First-principles data

Compound; Space group; Method; Shear modulus of elasticity [GPa]; Young modulus [GPa]
Ir₂OsHf₂Ca; P3̄m1, #164; r2SCAN; 76.8; 201
InSb₂Te; P4/mmm, #123; r2SCAN+rVV10; 25; 66
Tc₅Si₃; I4/mcm, #140; PBEsol; 107; 284
Ru₂MgSc₃; P4/mmm, #123; PBEsol; 44; 112
Ir3Te8; R-3; r2SCAN; 55; 133
Al₂Ca₄N; Cmmm, #65; r2SCAN; 39; 92
LaWO4; P2/c; r2SCAN+U; 56; 149
MnSi15N32; R-3; r2SCAN; 354; 791
Al₆Ge₅; R3̄c, #167; r2SCAN+rVV10; 50; 123
orthorhombic FeTmO₃; -; r2SCAN+U; 94; 243
Bi₂La₅Sb₂; Cmce, #64; r2SCAN+rVV10; 20; 52
Al₂ZnAg; R3m, #160; r2SCAN; 46; 119